{"formula": "AlCV₂", "sg": "P6₃/mmc, No. 194", "case": "vacancy-assisted Ir migration, substituting for Al, as a complex with a vacant Al site", "xc": "r²SCAN", "remark": "this method missed its lab check; diffusion in real samples may be far faster", "Ea for diffusion, equilibrium cv, vs. bulk Al [eV]": 4.15}
{"formula": "F-bearing amorphous Al₂O₃, rearranged", "case": "one impact of a neutral 50 eV Ar atom, impinging along the normal, 0.1 Å off the middle of the widest gap between top atoms, lateral distances 0.39 Å to Al sitting 1.4 Å below the top and 1.55 Å to O sitting 0.9 Å below the top, 0 K slab", "xc": "r2SCAN molecular dynamics", "remark": "the slab is thin for this impact; one trajectory, not a mean; a learned potential made the glass", "max. Ar depth relative to the highest host atom (positive below, negative above) [Å]": 0.57}
{"formula": "bare Rh(111)", "case": "C atom (in a molecule with no bond to the surface; bonded to 3 H and C; one of 4 alike) of intact adsorbed SiH3(NiPr2), coverage 1.01 per nm²", "xc": "RPBE ΔSCF on r2SCAN+rVV10 geometries", "remark": "its lab check passed, but had no case like this; at best metastable, as a reacted form is lower", "EB(C 1s) (EF = 0, calibrated to one experimental line) [eV]": 284.01}
{"formula": "reaction Mo(C6H6)(CO)3* + O* → Mo(CO)3* + cyclo[CH(O)CHCHCHCHCH]* on Mo(110) precovered with 9.1 O per nm²", "case": "surface cell area 1.75 nm²", "xc": "harmonic transition-state theory on optB88-vdW//rev-vdW-DF2", "remark": "the same calculation in rev-vdW-DF2 missed its lab check on clean surfaces' barriers; the path's real top is probably higher; only an estimate, as no saddle converged; may be too fast, as any rise to the separated fragments isn't counted", "log10(kf/s⁻¹) at 200 °C, per site at unit coverages": -32.3, "log10(kf/s⁻¹) at 300 °C, per site at unit coverages": -24.4, "log10(kf/s⁻¹) at 400 °C, per site at unit coverages": -18.8}
{"formula": "gaseous Mo(CO)5(py)⁻", "case": "anion of: pentacarbonyl(pyridine)molybdenum", "xc": "ωB97M-V//ωB97X-D3(BJ)", "ground state multiplicity M": 2}
{"formula": "monolayer MoS₂ with 1.4 × 10¹⁴ cm⁻² of adsorbed hydrogen", "case": "1.40 nm² surface cell", "xc": "RPBE//r2SCAN+rVV10", "ΔV_vac relative to the unmodified surface, referenced to the bulk-like potential in the slab interior [eV]": -0.23}
{"formula": "Pb-doped CaTiO₃ perovskite (4 Pb replacing Ca per 8 f.u.)", "case": "one quasi-random supercell, stress: none, space group: P42mc, pseudocubic axes: a ≤ b ≤ c", "xc": "PBEsol on r2SCAN+rVV10 geometries", "remark": "not checked against measurements; functionals give different forms of the perovskite cell; one mode may be slightly unstable", "mean Born dynamical charge of calcium in the a direction [e]": 2.66, "average Z*bb(Ca) [e]": 2.66, "Born effective charge along c averaged over all Ca ions [e]": 2.60, "mean Born dynamical charge of lead in the a direction [e]": 3.38, "average Z*bb(Pb) [e]": 3.38, "Born effective charge along c averaged over all Pb ions [e]": 3.67}
{"formula": "zircon-type HfO₄Si", "case": "Co substitutional on Hf (CoHf), global-minimum configuration found for each charge state", "xc": "r²SCAN", "remark": "not checked against measurements", "charge-state -2 relaxation volume, Fermi level pinned to the valence band edge [Å3]": 2.8, "relaxation volume (charge state -2, electron reservoir at the CBM) [Å3]": -5.1}
{"formula": "hydrogen-passivated (2×1) reconstruction of the germanium (001) surface, outside the reaction site", "case": "reaction F* + H* → HF(g) (recombinative desorption) at facing atoms of two dimer rows (Ge-F and Ge-H), 2.56 nm² surface cell", "xc": "rev-vdW-DF2//r2SCAN+rVV10", "remark": "not checked against measurements; a state with two lone dangling bonds may have a lower, spin-polarized form", "reaction energy to the separated products [eV]": 1.86, "ΔE_rxn (adsorbed products, before desorption) [eV]": 1.40, "E_des of the gaseous product [eV]": 0.47}
{"formula": "amorphous In-Zn-O with In:Zn = 1:3", "case": "In atom (bonded to 6 O; 3.89 Å from the defect) at an O vacancy holding one H (charge -1; as H on metal; the missing O was bonded to 1 In and 3 Zn; nearest metals Zn at 1.3 Å, In at 2.0 Å, Zn at 2.1 Å, Zn at 2.3 Å and Zn at 3.1 Å)", "xc": "r²SCAN", "remark": "such values missed their lab check, which had only other elements; a learned potential made the glass; it may ionize in a larger cell; metals trap two of the electrons, and in HSE06 such forms are almost never as stable as charge +1", "¹¹⁵In C_Q [MHz]": -208, "quadrupolar asymmetry parameter ηQ": 0.44}
{"formula": "bare Ir(111) surface", "case": "ordered monolayer of the sulfonic acid C8H18O3S (R-SO3H → RSO3* + ½ H2, R = octyl), areal density 3.93 nm⁻², 1-molecule supercell", "xc": "optB88-vdW on rev-vdW-DF2 geometries", "remark": "not checked against measurements; a thicker slab probably binds a little more strongly", "energy change per molecule on reaction of the gas with the uncoated surface (negative if energy is released) [eV]": -1.91}
{"formula": "the reaction Si2H6* → SiH3SiH2* + H* on Ni/Si-terminated NiSi(111) precovered with 2.6 PF3 per nm²", "case": "1.16 nm² cell", "xc": "harmonic transition-state theory on r2SCAN+rVV10//rev-vdW-DF2", "remark": "the same calculation in rev-vdW-DF2 missed its lab check on clean surfaces' barriers; the layer rearranges into a higher form than its reference, and a lower one may exist; any barrier to entering the layer is left out", "log10 γ (reaction probability per gas-phase collision with the surface, no blocking by the layer, 300 °C)": -1.4}